fcc Cu(111) on hexagonal Nd2O3(0001), coincidence cell 2 | r²SCAN+rVV10 | shortest distance across: 2.04 Å | interface dipole: 1.02 eV